Si$_{3}$N$_{4}$(0001) (β phase, NH$_{2}$: 6.0 nm⁻², NH: 6.0 nm⁻²), Cr atom (in C5CrO5; bonded to 5 C, and to N of the surface) of the adsorbed product of the step Cr(CO)6 → Cr(CO)5* + CO, coverage 0.67 per nm² | HSE06 ΔSCF on r²SCAN+rVV10 geometries (remark: not checked against measurements; the product may have lower forms; less sure for a transition metal in a compound) | Cr 2p3/2 BE shift from Cr with 6 bonded C neighbors in Cr(CO)$_{6}$ vapor -2.60 eV